Computed values

Within r2SCAN meta-GGA, trigonal YScCu2Ga2 (P-3m1) (pressurized to 6 GPa) is found to have a density of states within about 0.2 eV of the Fermi level of 0.376 states/eV per atom.
Nb2RuMo (Pmmm) was studied in LAK, where its density of states within about 0.2 eV of the Fermi level equals 0.665 states/eV per atom and its mean Fermi velocity equals 4.343 10⁵ m/s.
Within v2-sregTM, tetragonal V2Ag3Zn (P4/mmm) (remark: not the ground state; doubtful) is found to have a density of states within about 0.2 eV of the Fermi level of 1.111 states/eV per atom.
Within SG4, monoclinic TaNbWCu3 (Pm) is found to have a density of states within about 0.2 eV of the Fermi level of 0.741 states/eV per atom.
Within r2SCAN+rVV10, tetragonal AuNi2Zn (I-4m2) is found to have a density of states within about 0.2 eV of the Fermi level of 1.032 states/eV per atom and a mean Fermi velocity of 2.470 10⁵ m/s.
Within DFT-LDA, orthorhombic ZnAsTe (Pmn2_1) is found to have a density of states within about 0.2 eV of the Fermi level of 0.390 states/eV per atom.
Within OFR2, trigonal In2Ga2N3As (P3m1) is found to have a density of states within about 0.2 eV of the Fermi level of 0.086 states/eV per atom.
tetragonal ZrAg2In4 (P4/mmm) was studied in r2SCAN+rVV10, where its density of states within about 0.2 eV of the Fermi level equals 0.294 states/eV per atom.
Within HSE06 hybrid DFT, rhombohedral BaPtZn2 (R-3m) is found to have a density of states within about 0.2 eV of the Fermi level of 0.483 states/eV per atom, a mean Fermi velocity of 5.584 10⁵ m/s, a shear modulus (Hill average) of 16.81 GPa, a Young's modulus (Hill average) of 45.84 GPa, an elastic constant C11 of 122.5 GPa and an elastic constant C12 of 59.42 GPa.
half-Heusler MnCoTe was studied in TPSS, where its density of states within about 0.2 eV of the Fermi level equals 0.436 states/eV per atom, its mean Fermi velocity equals 4.481 10⁵ m/s, its spin polarisation near the Fermi level equals 99.88 % and its largest spin moment on one atom equals 3.587 μB.
tetragonal BaAuZn2Sn (I4mm) was studied in HISS, where its density of states within about 0.2 eV of the Fermi level equals 0.313 states/eV per atom.
Within DFT-LDA, RhCu3 (P-6m2) is found to have a density of states within about 0.2 eV of the Fermi level of 0.679 states/eV per atom and a mean Fermi velocity of 4.545 10⁵ m/s.
GaAl2PN2 (P3m1) was studied in DFT-LDA, where its density of states within about 0.2 eV of the Fermi level equals 0.102 states/eV per atom.
cubic ScAgCd2 (Fm-3m) (lattice parameters set to ScAgZn2 values) was studied in r2SCAN-L, where its density of states within about 0.2 eV of the Fermi level equals 0.365 states/eV per atom and its mean Fermi velocity equals 5.973 10⁵ m/s.
rhombohedral VRuCoSi3 (R3m) was studied in HISS, where its density of states within about 0.2 eV of the Fermi level equals 0.330 states/eV per atom.
trigonal In2Al2N3P (P3m1) was studied in r2SCAN meta-GGA, where its density of states within about 0.2 eV of the Fermi level equals 0.135 states/eV per atom.
tetragonal Sb4AlNAs4 (I-4) (uniaxial strain ∥ [110]: -1%) was studied in r2SCAN meta-GGA, where its density of states within about 0.2 eV of the Fermi level equals 0.073 states/eV per atom, its energy relative to the unstrained cell equals 0.308 meV/atom and its uniaxial stress, positive in tension equals -0.392 GPa.
Within HSE06 hybrid DFT, cubic ZrRuNiZn (F-43m) is found to have a density of states within about 0.2 eV of the Fermi level of 0.139 states/eV per atom, a shear modulus (Hill average) of 72.18 GPa, a Young's modulus (Hill average) of 190.4 GPa, an elastic constant C11 of 253.1 GPa, an elastic constant C12 of 136.0 GPa and an elastic constant C44 of 83.03 GPa.
Within HSE06 hybrid DFT, tetragonal Cu3BiTe4 (I4/mmm) is found to have a density of states within about 0.2 eV of the Fermi level of 0.529 states/eV per atom.
Within DFT (PBEsol), hexagonal ZnZr3 (P6_3/mmc) (lattice parameters set to MgZr3 values) (remark: doubtful: the average over energy may be far from the value at the Fermi level itself, and can even change the other way) is found to have a density of states within about 0.2 eV of the Fermi level of 1.304 states/eV per atom.
Within SG4, trigonal La2CuAl3 (P3m1) is found to have a density of states within about 0.2 eV of the Fermi level of 0.719 states/eV per atom.
Within r2SCAN meta-GGA, tetragonal TaNbRu6 (P4/mmm) is found to have a density of states within about 0.2 eV of the Fermi level of 1.091 states/eV per atom.
Within DFT (PBEsol), tetragonal BaMg2Cu2 (I4/mmm) (uniaxial strain ∥ [001]: -0.75%) is found to have a density of states within about 0.2 eV of the Fermi level of 0.578 states/eV per atom, an energy relative to the unstrained cell of 0.215 meV/atom and a uniaxial stress, positive in tension of -0.254 GPa.
Within HSE06 hybrid DFT, cubic TiPd7 (Fm-3m) (+3% isotropic strain within the (001) plane) is found to have a density of states within about 0.2 eV of the Fermi level of 0.597 states/eV per atom, an energy relative to the unstrained cell of 14.61 meV/atom and a mean in-plane stress, positive in tension of 4.808 GPa.